Within DFT-HSE06, CaPaCl6 (space group R-3) is found to have a calculated energy gap of 3.35 eV.
Within r2SCAN+U, NiCrAsO6 (space group P42nm) is found to have a partial DOS of Ni 3d states at E_F per eV and Ni atom of 0.21, a partial DOS of Cr 3d states at E_F per eV and Cr atom of 0.29, a partial DOS of As 4s states at E_F per eV and As atom of 0.005, a partial DOS of As 4p states at E_F per eV and As atom of 0.012 and a partial DOS of O 2p states at E_F per eV and O atom of 0.13.
Within DFT-r2SCAN, ZrTi2Ni4As4 (space group Pm) is found to have an electric field gradient V_zz at Zr of -3.19 ×10²¹ V/m², an EFG asymmetry parameter η at the Zr site of 0.12, an unsigned quadrupole coupling constant (QCC) of Zr of 13.6 MHz and a highest zero-field quadrupole resonance frequency of the Zr nuclei of 4.06 MHz.
Ir2HfAl (space group P4/mmm) was studied in DFT-r2SCAN, where its shortest Ir–Al distance equals 2.62 Å and its shortest Ir–Hf distance equals 2.83 Å.
Within DFT-r2SCAN, Ca3PtIn3Ge2 (space group P-62m) is found to have a bulk modulus of 66 GPa.
La2P3 (space group R-3m) was studied in DFT-r2SCAN, where its imaginary dielectric function ε_2 (interband only) at 3 eV equals 13 and its imaginary dielectric function ε_2 (interband only) at 5 eV equals 7.7.
Within r2SCAN shifted to the HSE06 gap, NaTl2AgF6 (space group R3) is found to have a threshold energy for direct absorption of 1 per micrometer of 3.89 eV, a calculated onset energy in excess of the band gap E_g of 0.36 eV, a threshold energy for direct absorption of 10 per micrometer of 4.00 eV, a direct absorption coefficient at 589 nm of 0.00 per μm and a η_max of an ideal 0.5 μm thick solar cell (direct transitions only) of 0.2 %.
Within DFT-r2SCAN, MgHfAgIn (space group P4mm) is found to have a ρλ product along the least favorable axis of 14.3 ×10⁻¹⁶ Ω m².
Nb2Ru3Pd3 (space group Pmmm) was studied in DFT-r2SCAN, where its bulk modulus equals 253 GPa.
Nb3Ru (space group P4/mmm) was studied in DFT-r2SCAN, where its imaginary dielectric function ε_2 (interband only) at 0.5 eV equals 76, its imaginary dielectric function ε_2 (interband only) at 0.75 eV equals 67, its imaginary dielectric function ε_2 (interband only) at 1 eV equals 50, its imaginary dielectric function ε_2 (interband only) at 1.25 eV equals 45, its imaginary dielectric function ε_2 (interband only) at 1.5 eV equals 52 and its imaginary dielectric function ε_2 (interband only) at 2 eV equals 43.
Within DFT-r2SCAN, TaFe4Ru (space group F-43m) is found to have a mean net atomic charge of Ta from Bader analysis of 1.19 e, a mean net atomic charge of Fe from Bader analysis of -0.14 e and a mean net atomic charge of Ru from Bader analysis of -0.63 e.
Within DFT-r2SCAN, Y4Au3Ge (space group Pmm2) is found to have an avg. Bader vol. (Y) of 16.2 Å³, an avg. Bader vol. (Au) of 32.0 Å³ and an avg. Bader vol. (Ge) of 29.8 Å³.
PdS (space group P42/mmc) was studied in DFT-r2SCAN, where its Pugh's ratio B/G equals 5.23, its longitudinal sound velocity equals 4.77 km/s, its transverse sound velocity equals 1.86 km/s, its average sound velocity equals 2.11 km/s, its Debye temperature T_D equals 236 K and its κ_L,min equals 0.67 W/m-K.
Within DFT-r2SCAN, hexagonal Dy(OH)3 is found to have a Dy 5d PDOS per atom integrated over occupied states of 1.2, a centre of gravity of the occupied Dy 5d states with respect to the top of the valence band of -2.93 eV, an O 2p PDOS per atom integrated over occupied states of 5.0, a centre of gravity of the occupied O 2p states with respect to the top of the valence band of -2.57 eV, a H 1s PDOS per atom integrated over occupied states of 0.3 and a centre of gravity of the occupied H 1s states with respect to the top of the valence band of -5.38 eV.
Sr8InBi5 (space group I-4) was studied in r2SCAN+rVV10, where its mean net atomic charge of Sr from Bader analysis equals 1.34 e, its mean net atomic charge of In from Bader analysis equals -1.18 e and its mean net atomic charge of Bi from Bader analysis equals -1.92 e.
Within DFT-r2SCAN, SmAuAs2 (space group Pnma) is found to have a real part of the dielectric function at 633 nm of 12 and an ε_2 at 633 nm of 20.